Simulation summary

crystal, symmetry, functional, result
LaAg3Au, P21/m, DFT (r2SCAN), 46 component of the elastic stiffness tensor in Voigt notation 11.6 GPa
MgAu2, C2/m, DFT (r2SCAN), ⟨ε_2^inter⟩ (800–2500 nm) 34
Sr2AuZn, P21/m, DFT (r2SCAN), unscreened Drude plasma energy 3.79 eV; minimum unscreened plasma energy over polarizations 2.80 eV; ħω of the lowest plasmon 4.23 eV; width Δ(ħω) of the transparency band above the plasmon 0.00 eV; plasmonic quality factor −ε_1/ε_2 at 633 nm 1.3; solar absorptivity of the opaque material 33 %
La5ZnSi3, P-62m, DFT (r2SCAN), compression modulus 55 GPa